First-principles data

The (100) surface of Ga(NH3)F3 [Aem2] (ending in half a plane of F over H2F, from the bulk band edges) was studied in r2SCAN+rVV10, where its EA equals 3.30 eV. The (10-1) facet of Sr2ZnBiN [No. 11] (Bi-terminated, with Sr beneath) was studied in r2SCAN+rVV10, where its E_surf equals 0.78 J/m^2. The point defect V_{Dy} in NaDySe2 [No. 166] was studied in r2SCAN+rVV10 with HSE06 band edges (remark: further charges may be stable), where its emission linewidth at room temperature for electron capture by the -2 charge state equals 0.38 eV. Within r2SCAN with HSE06 band edges, Sm on Sr's site in SrAl4O7 [C2/c] (remark: further charges may be stable) is found to have a number of unpaired electrons outside 4f shells in charge state +1 of 0.00 and a number of unpaired electrons outside 4f shells in charge state 0 of 1. The (102) facet of BiCuS2 [No. 62] (S-terminated, with 2 Cu beneath) was studied in r2SCAN+rVV10, where its displacement of surface sulfur atoms away from the middle of the slab equals 0.07 Å. The point defect In_{Zn} in AgZn2AlS4 [No. 121] was studied in DD-RSH-CAM (remark: further charges may be stable), where its (0/+1) CTL above the VBM equals 3.33 eV, its donor ionization energy (0/+1) equals 0.48 eV, its acceptor ionization energy (−1/0) equals 3.45 eV and its (−1/0) CTL below the CBM equals 0.36 eV. Within r2SCAN, the (110) facet of Co3CuN [No. 221] (terminated by a half-occupied layer of Co, with CoCuN beneath) is found to have a half the trace of the surface stress tensor (tensile positive) of 1.5 N/m. BiInSn2S5 [No. 36] was studied in r2SCAN+rVV10, where its NN In–S separation equals 2.42 Å, its NN Sn–S separation equals 2.69 Å and its NN Bi–S separation equals 2.72 Å.